We ran r2SCAN meta-GGA on the (301) CaNi4As2 surface in P42/mnm, No. 136 (spin polarization neglected) and found that its surface formation energy is 1.33 J/m². We ran r2SCAN meta-GGA on the (210) PdSe surface in P42/mbc, No. 135 and found that its surface formation energy is 0.72 J/m². When the (001) surface of Cs2TiS3 in Cmcm is calculated with r2SCAN meta-GGA, the surface formation energy is 0.22 J/m². When the (110) FeAl surface in P4/mmm, No. 123 is calculated with r2SCAN meta-GGA, the surface formation energy is 1.80 J/m². We ran r2SCAN meta-GGA on the (103) surface of Cr2Rh3 in I4/mmm and found that its surface formation energy is 2.31 J/m². We ran r2SCAN meta-GGA on the (103) surface of Zr3Co2Zn in P4/mmm and found that its surface formation energy is 1.88 J/m². We ran r2SCAN meta-GGA on the (001) CaNiIn5 surface in P4/mmm, No. 123 (spin polarization neglected) and found that its surface formation energy is 0.63 J/m². We ran r2SCAN meta-GGA on the (100) FeCoSi surface in Pnma, No. 62 and found that its surface formation energy is 1.73 J/m².